DFT results

crystal & symmetry & system & method & bulk modulus [GPa] & experiment \\
\hline
Al4B3Sb7 & Imm2 & - & PET-OMat-S (machine-learned potential) & 63 & - \\
Fe$_{3}$IrPd$_{2}$Rh$_{2}$ & Fmmm & - & MACE-MPA-0 (machine-learned potential) & 197 & - \\
Co$_{8}$NbRu$_{4}$TiW$_{2}$ & I4mm & - & SevenNet-l3i5 (machine-learned potential) & 231 & - \\
Be2Zn5S7 & R3m & - & PBEsol & 83 & - \\
MnCdGe2As4 & I-4 & - & MACE-MPA-0 (machine-learned potential) & 52 & - \\
O$_{2}$Ti & P4$_{2}$/mnm & in the unit cell of SnO$_{2}$ & r2SCAN & 105 & unstrained O2Ti (rutile, P42/mnm): bulk modulus 222 GPa (298 K) \\
gamma-AlTi & P4/mmm & - & EAM (force field) & 70 & AlTi (γ, P4/mmm): bulk modulus 111 GPa \\
Ga$_{2}$In$_{3}$N$_{5}$ & I$\bar{4}$m2 & - & r2SCAN & 159 & - \\